First-principles data

rhombohedral Al3Cu2Ag2 in R3m, neutral Ag-site vacancy (next to 9 Ag and 3 Cu), 28-atom cell, μ_i = μ_i(pure element) by PET-OMat-S (machine-learned potential) => formation enthalpy 0.85 eV
tetragonal FeHfGe in P4/nmm, neutral interstitial Hf, supercell of 24 atoms by r²SCAN => maximum atomic displacement in the host lattice 0.310 Å
orthorhombic Sn4MnMg in Fmmm, Cu atom occupying a Mn lattice site, substituted fraction x = 1/4 by SevenNet-l3i5 (machine-learned potential) => substitution energy E_sub 0.03 eV
orthorhombic Au2BaGeTe4(010) slab in I222, 15.9 Å thick layer by r²SCAN => calculated band gap E_g 0.64 eV
monoclinic AlIn6As2Sb5 in Cm, neutral In-on-Sb antisite defect (site 1 of 5), 42-atom cell, μ_i = μ_i(pure element) by r2SCAN+D3(BJ) (remark: doubtful: it includes the strain energy of another functional's geometry) => formation enthalpy 1.60 eV
Zr2PtGe in P21/m, (010) surface, 7.8 Å film by GGA-PBEsol => vacuum work function 3.93 eV
Sr3Mg2Al4 in C2/m, (010) surface, 7.2 Å film by optB88-vdW => vacuum work function 2.95 eV
HfTi9Ge6 in P312, neutral Hf-on-Ti antisite (site 1 of 4), 32-atom cell, from the pure elements by SevenNet-l3i5 (machine-learned potential) => formation enthalpy 0.00 eV